Relaxed structures from a DFT study of B on Al's site next to Zr on Al's site in AlN (P63mc)

They can include metastable forms, forms that only their symmetry keeps from distorting, and reference structures, such as a clean host or a free molecule. Many lattices were held, and may come from another functional. Learned potentials proposed many of the starting structures, and made any amorphous part.

A supercell with the defect (34 Al, 1 B, 36 N and 1 Zr atoms, charge -1, net moment 2 μB), relaxed in r2SCAN:
72
Lattice="-7.7678 -2.6908 -4.9789 7.7678 2.6908 -4.9789 4.6607 -8.0725 4.9789" pbc="T T T"
N -1.577 -0.912 -8.074
N 1.548 -0.858 -8.044
Al 0.002 -1.781 -7.447
N 4.652 -4.499 -5.585
N 1.608 -4.439 -5.558
N -3.128 -1.791 -5.561
N 3.184 -1.629 -5.589
N 4.56 0.743 -5.585
N -1.472 -4.523 -5.509
N 0.008 -1.784 -5.548
Al -3.044 -3.632 -5.075
Al 1.561 -6.257 -4.981
Al 4.628 -6.289 -4.969
Al 0.009 -3.597 -4.963
Al 3.166 -3.51 -4.989
Al -1.573 -0.913 -4.972
Al 1.528 -0.861 -4.957
B 4.168 -0.614 -4.967
Al 6.163 1.718 -4.984
N 4.265 -0.672 -3.53
N -4.62 -6.252 -3.063
N 1.558 -6.268 -3.085
N 4.621 -6.296 -3.07
N 7.775 -6.308 -3.071
N 6.22 -3.799 -3.136
N -3.074 -3.613 -3.127
N 3.123 -3.561 -3.103
N -1.588 -0.91 -3.065
N 1.501 -0.888 -3.065
N 7.95 -0.796 -3.142
N -1.543 -6.279 -3.047
N 0.009 -3.586 -3.044
Zr 6.016 -1.682 -2.88
Al -3.093 -7.174 -2.492
Al 0.007 -7.161 -2.482
Al 3.087 -7.194 -2.49
Al 6.198 -7.151 -2.482
Al 1.575 -4.473 -2.501
Al 4.652 -4.494 -2.464
Al 7.78 -4.518 -2.481
Al -4.635 -4.437 -2.529
Al -3.128 -1.86 -2.521
Al -0.025 -1.795 -2.486
Al 3.091 -1.77 -2.481
Al 9.364 -1.767 -2.478
Al 4.633 0.89 -2.485
Al -1.554 -4.487 -2.403
N -1.575 -9.855 -0.58
N 0.042 -7.212 -0.598
N 3.103 -7.192 -0.585
N 6.187 -7.151 -0.578
N 1.622 -4.494 -0.611
N 4.671 -4.485 -0.565
N 7.794 -4.498 -0.584
N 10.844 -4.532 -0.587
N -0.022 -1.783 -0.601
N 3.066 -1.778 -0.573
N -1.453 -4.547 -0.496
Al -0.005 -8.984 0.013
Al -1.524 -6.343 -0.039
Al 1.558 -6.277 0.002
Al 4.637 -6.272 0.012
Al 7.733 -6.27 0.022
Al 0.07 -3.585 -0.047
Al 3.13 -3.567 0.013
Al 6.238 -3.576 0.014
Al 1.524 -0.884 0.018
N 1.553 -6.265 1.908
N 4.638 -6.283 1.908
N 7.739 -6.242 1.912
Al 3.09 -7.188 2.496
Al 6.197 -7.166 2.5

A supercell with the defect (34 Al, 1 B, 36 N and 1 Zr atoms, charge -1, net moment 2 μB), relaxed in HSE06:
72
Lattice="-7.7678 -2.6908 -4.9789 7.7678 2.6908 -4.9789 4.6607 -8.0725 4.9789" pbc="T T T"
N -1.578 -0.917 -8.071
N 1.552 -0.857 -8.044
Al 0.007 -1.782 -7.448
N 4.651 -4.499 -5.586
N 1.61 -4.438 -5.556
N -3.127 -1.797 -5.568
N 3.189 -1.625 -5.581
N 4.56 0.737 -5.577
N -1.477 -4.519 -5.513
N 0.009 -1.784 -5.548
Al -3.042 -3.632 -5.065
Al 1.562 -6.256 -4.982
Al 4.628 -6.29 -4.97
Al 0.007 -3.598 -4.966
Al 3.169 -3.509 -4.987
Al -1.573 -0.915 -4.974
Al 1.528 -0.859 -4.958
B 4.17 -0.615 -4.958
Al 6.164 1.715 -4.981
N 4.264 -0.671 -3.519
N 1.559 -6.268 -3.085
N 4.621 -6.299 -3.071
N 7.777 -6.31 -3.071
N -4.619 -6.25 -3.063
N 6.22 -3.804 -3.137
N -3.074 -3.612 -3.123
N 3.126 -3.558 -3.1
N -1.591 -0.911 -3.066
N 1.495 -0.886 -3.066
N 7.951 -0.796 -3.141
N -1.543 -6.277 -3.048
N 0.009 -3.587 -3.044
Zr 6.023 -1.688 -2.89
Al -3.093 -7.173 -2.493
Al 0.005 -7.157 -2.483
Al 3.087 -7.196 -2.49
Al 6.199 -7.151 -2.483
Al 1.576 -4.473 -2.503
Al 4.654 -4.498 -2.464
Al 7.78 -4.518 -2.482
Al -4.633 -4.436 -2.523
Al -3.129 -1.861 -2.515
Al -0.028 -1.796 -2.487
Al 3.081 -1.767 -2.487
Al 9.365 -1.765 -2.478
Al 4.624 0.897 -2.49
Al -1.553 -4.487 -2.4
N -1.574 -9.855 -0.58
N 0.043 -7.213 -0.599
N 3.102 -7.193 -0.585
N 6.186 -7.15 -0.579
N 1.622 -4.494 -0.612
N 4.671 -4.485 -0.565
N 7.794 -4.498 -0.584
N 10.844 -4.535 -0.586
N -0.021 -1.783 -0.601
N 3.073 -1.775 -0.58
N -1.458 -4.545 -0.493
Al -0.003 -8.985 0.012
Al -1.524 -6.344 -0.038
Al 1.558 -6.276 0.002
Al 4.636 -6.272 0.011
Al 7.732 -6.269 0.021
Al 0.069 -3.585 -0.045
Al 3.131 -3.565 0.01
Al 6.238 -3.572 0.01
Al 1.527 -0.885 0.016
N 1.553 -6.265 1.909
N 4.636 -6.282 1.909
N 7.734 -6.238 1.91
Al 3.089 -7.189 2.495
Al 6.195 -7.164 2.5

A supercell with the defect (34 Al, 1 B, 36 N and 1 Zr atoms, charge -1, net moment 2 μB), relaxed in PBEsol:
72
Lattice="-7.7678 -2.6908 -4.9789 7.7678 2.6908 -4.9789 4.6607 -8.0725 4.9789" pbc="T T T"
N -1.577 -0.916 -8.071
N 1.549 -0.857 -8.041
Al 0.003 -1.779 -7.443
N 4.649 -4.501 -5.586
N 1.607 -4.436 -5.554
N -3.126 -1.793 -5.566
N 3.203 -1.635 -5.587
N 4.575 0.731 -5.583
N -1.479 -4.52 -5.538
N 0.014 -1.783 -5.543
Al -3.046 -3.631 -5.07
Al 1.561 -6.255 -4.981
Al 4.626 -6.291 -4.97
Al 0.005 -3.598 -4.967
Al 3.167 -3.506 -4.989
Al -1.57 -0.913 -4.974
Al 1.545 -0.864 -4.961
B 4.226 -0.647 -4.976
Al 6.162 1.716 -4.984
N 4.29 -0.685 -3.521
N -4.624 -6.253 -3.065
N 1.558 -6.268 -3.084
N 4.62 -6.296 -3.07
N 7.777 -6.306 -3.072
N 6.218 -3.793 -3.132
N -3.077 -3.612 -3.133
N 3.122 -3.561 -3.099
N -1.587 -0.909 -3.067
N 1.507 -0.889 -3.066
N 7.941 -0.799 -3.138
N -1.545 -6.271 -3.047
N 0 -3.59 -3.042
Zr 6.033 -1.695 -2.88
Al -3.095 -7.175 -2.495
Al 0.005 -7.157 -2.485
Al 3.086 -7.196 -2.491
Al 6.199 -7.147 -2.482
Al 1.572 -4.473 -2.504
Al 4.649 -4.497 -2.459
Al 7.78 -4.517 -2.478
Al -4.637 -4.44 -2.527
Al -3.126 -1.859 -2.52
Al -0.024 -1.794 -2.489
Al 3.092 -1.769 -2.483
Al 9.362 -1.767 -2.475
Al 4.63 0.891 -2.489
Al -1.565 -4.481 -2.4
N -1.573 -9.854 -0.58
N 0.034 -7.2 -0.598
N 3.101 -7.19 -0.585
N 6.191 -7.152 -0.578
N 1.607 -4.493 -0.611
N 4.667 -4.485 -0.561
N 7.794 -4.501 -0.58
N 10.842 -4.534 -0.586
N -0.02 -1.78 -0.603
N 3.071 -1.776 -0.577
N -1.514 -4.513 -0.48
Al -0.005 -8.979 0.011
Al -1.538 -6.332 -0.038
Al 1.555 -6.274 0.004
Al 4.639 -6.275 0.012
Al 7.744 -6.28 0.018
Al 0.054 -3.58 -0.046
Al 3.123 -3.566 0.011
Al 6.236 -3.574 0.009
Al 1.526 -0.884 0.018
N 1.552 -6.264 1.911
N 4.639 -6.284 1.909
N 7.74 -6.243 1.912
Al 3.09 -7.188 2.495
Al 6.2 -7.167 2.499

A supercell with the defect (34 Al, 1 B, 36 N and 1 Zr atoms, charge -1, net moment 2 μB), relaxed in RPBE:
72
Lattice="-7.7678 -2.6908 -4.9789 7.7678 2.6908 -4.9789 4.6607 -8.0725 4.9789" pbc="T T T"
N -1.578 -0.914 -8.072
N 1.547 -0.857 -8.04
Al 0.001 -1.779 -7.443
N 4.649 -4.5 -5.585
N 1.608 -4.437 -5.554
N -3.127 -1.791 -5.561
N 3.201 -1.638 -5.593
N 4.577 0.733 -5.589
N -1.472 -4.524 -5.528
N 0.015 -1.784 -5.543
Al -3.044 -3.632 -5.077
Al 1.561 -6.255 -4.981
Al 4.626 -6.29 -4.969
Al 0.008 -3.597 -4.964
Al 3.167 -3.506 -4.991
Al -1.569 -0.913 -4.973
Al 1.545 -0.865 -4.96
B 4.22 -0.645 -4.98
Al 6.161 1.717 -4.986
N 4.28 -0.68 -3.526
N -4.623 -6.255 -3.064
N 1.557 -6.267 -3.084
N 4.62 -6.295 -3.069
N 7.776 -6.306 -3.071
N 6.219 -3.795 -3.132
N -3.076 -3.613 -3.137
N 3.121 -3.56 -3.101
N -1.587 -0.908 -3.067
N 1.506 -0.89 -3.065
N 7.943 -0.798 -3.139
N -1.545 -6.273 -3.046
N 0.001 -3.589 -3.041
Zr 6.023 -1.688 -2.87
Al -3.094 -7.176 -2.494
Al 0.006 -7.157 -2.484
Al 3.085 -7.195 -2.491
Al 6.198 -7.148 -2.481
Al 1.572 -4.472 -2.504
Al 4.648 -4.494 -2.46
Al 7.781 -4.518 -2.478
Al -4.637 -4.44 -2.532
Al -3.125 -1.859 -2.525
Al -0.024 -1.794 -2.489
Al 3.094 -1.769 -2.479
Al 9.362 -1.768 -2.476
Al 4.632 0.889 -2.484
Al -1.565 -4.482 -2.404
N -1.574 -9.854 -0.579
N 0.035 -7.2 -0.597
N 3.102 -7.191 -0.584
N 6.191 -7.153 -0.577
N 1.609 -4.494 -0.611
N 4.668 -4.485 -0.561
N 7.795 -4.502 -0.58
N 10.843 -4.534 -0.586
N -0.021 -1.78 -0.602
N 3.067 -1.777 -0.572
N -1.512 -4.514 -0.485
Al -0.007 -8.979 0.012
Al -1.536 -6.332 -0.04
Al 1.556 -6.275 0.004
Al 4.64 -6.275 0.012
Al 7.746 -6.281 0.02
Al 0.054 -3.581 -0.049
Al 3.124 -3.567 0.012
Al 6.238 -3.578 0.011
Al 1.523 -0.883 0.019
N 1.552 -6.264 1.912
N 4.639 -6.284 1.91
N 7.741 -6.242 1.913
Al 3.09 -7.188 2.496
Al 6.2 -7.168 2.499
